Simulation summary

compound & system & functional & remark & separation of the rhodium atom from its closest neighbor [angstrom] \\
\hline
an extra Rh atom in amorphous SrTiO3 & charge 0, mean over cells' lowest sites & r²SCAN & this method missed its lab check; a learned potential made the glass & 2.03 \\
Rh_i in amorphous MgSiO$_3$ & q = +1, average of the lowest-energy sites of the cells & r²SCAN & this method missed its lab check; a learned potential made the glass & 2.11 \\